Simulation summary

Crystal & System & Functional & Remark & Result \\
\hline
gaseous Zr(NMe2)(OH) & name: (dimethylamido)(hydroxo)zirconium & PBE0-D3(BJ)//ωB97X-D3(BJ) & not checked against measurements & anion vertical detachment energy 0.44 eV \\
gaseous N2H & name: diazenyl radical & CCSD(T)//ωB97X-D3(BJ) & not checked against measurements & anion vertical detachment energy (the anion is in loosely held pieces) 0.79 eV \\